First-principles data

Within evGW0, NaBaP3O9 (P212121) (on the r2SCAN structure) is found to have a calculated direct gap E_g^dir of 9.66 eV. almandine garnet Fe₃Al₂Si₃O₁₂ was studied in HSE06 hybrid DFT, where its formation enthalpy equals -2.57 eV/atom. Measurements on it find a formation enthalpy of -5260.6 kJ/mol (almandine, 298 K).